First-principles data

ordered Sn0.5GeSi1.5N4 (R-3m, no. 166), O dopant on a N site (ON) (next to 1 Ge and 3 Si), 1-in-16 replacement by GAM → computed max. energy gap near EF 0.638 eV, computed electronic gap between occupied and empty levels 0.000 eV
ordered CsSrP0.5As0.5 (P4mm, no. 99) by PBEsol+SOC → computed max. energy gap near EF 0.978 eV, computed electronic gap between occupied and empty levels 0.978 eV
alpha-germanium monotelluride, Fe dopant on a Ge site (FeGe), 12.5% Fe doping by HSE (remark: doubtful) → computed max. energy gap near EF 0.387 eV; vs measured: undoped GeTe (R3m): optical gap = 0.5 eV
Sr2CaMoN4 (Pmn21), neutral Ca vacancy, 32-atom cell by HSEsol → computed max. energy gap near EF 2.384 eV, computed electronic gap between occupied and empty levels 0.097 eV, cell spin magnetic moment 2 Bohr magnetons, maximum local spin moment 0.408 Bohr magnetons
YbBr2 (ytterbium(II) bromide) (Pbca, no. 61) by r²SCAN (remark: doubtful: two programs disagree under PBEsol) → computed max. energy gap near EF 1.070 eV, computed electronic gap between occupied and empty levels 1.070 eV
CaGa4O7 (C2/c, no. 15) by r2SCAN+rVV10 → computed max. energy gap near EF 3.239 eV, computed electronic gap between occupied and empty levels 3.239 eV
TaCl3Br (Immm), neutral Br interstitial, 30-atom cell by PBE0 → computed max. energy gap near EF 2.104 eV, computed electronic gap between occupied and empty levels 2.104 eV, cell spin magnetic moment 1 Bohr magnetons, maximum local spin moment 0.315 Bohr magnetons
Li2Cu2TeO6 (C2/m, no. 12), neutral Xe interstitial (Xe_i), 33-site supercell by HSE → computed max. energy gap near EF 2.507 eV, computed electronic gap between occupied and empty levels 2.507 eV, cell spin magnetic moment 0.000 Bohr magnetons, maximum local spin moment 0.728 Bohr magnetons
2H-YCuO2 (P63/mmc), Si substituting for Cu, 1 in 8 by HSE → computed max. energy gap near EF 0.877 eV, computed electronic gap between occupied and empty levels 0.877 eV, cell spin magnetic moment 1 Bohr magnetons, maximum local spin moment 0.080 Bohr magnetons; vs measured: undoped YCuO2 (phase not stated): optical gap = 3.5 eV
BaPbHf2O6 (Amm2, no. 38), Nb dopant on a Hf site (NbHf), 1-in-6 replacement by r2SCAN+rVV10 → computed max. energy gap near EF 3.528 eV, computed electronic gap between occupied and empty levels 0.000 eV
CaGe2O5 (Pbam, no. 55), Zn dopant on a Ge site (ZnGe) (6-fold site), 1-in-8 replacement by GGA-PBEsol → computed max. energy gap near EF 2.540 eV, computed electronic gap between occupied and empty levels 0.000 eV
w-boron nitride (P63mc, no. 186) by HSE → computed max. energy gap near EF 6.529 eV, computed electronic gap between occupied and empty levels 6.529 eV; vs measured: BN (hexagonal, P63/mmc): band gap = 5.97 eV (bulk)